We ran r2SCAN+rVV10 on Fe replacing Al at the 180° (11-20) DW in wurtzite-phase AlN (armchair-type inversion boundary, defect charge 0, wall area per defect 107 Å²) and found that its shortest Fe bond length at the most stable site at the domain wall is 1.95 Å, its Bader charge of Fe at its most stable site at the domain wall is 1.53 e, its magnetic moment of Fe (at its best place at the wall) is 3.88 μB, its minimum bond length at Fe in the domain where the defect is lowest in energy is 1.95 Å, its Bader charge of Fe in its preferred domain is 1.53 e and its magnetic moment of Fe (in its preferred domain) is 3.88 μB. We ran r2SCAN+rVV10 on Fe in place of Ti paired with a vacancy of O at the head-to-tail 90° domain wall on (101) in tetragonal PbTiO3 (charge +1, defect at (0.5, 0.5, 0.5) and (0.5, 0.5, 0) of the non-polar parent's cell, one defect per 89 Å² of wall) and found that its shortest Fe bond length at the most stable site at the domain wall is 1.82 Å, its Bader charge of Fe at its most stable site at the domain wall is 1.78 e, its magnetic moment of Fe (at its best place at the wall) is 4.00 μB, its minimum bond length at Fe in the domain where the defect is lowest in energy is 1.82 Å, its Bader charge of Fe in its preferred domain is 1.79 e and its magnetic moment of Fe (in its preferred domain) is 4.00 μB.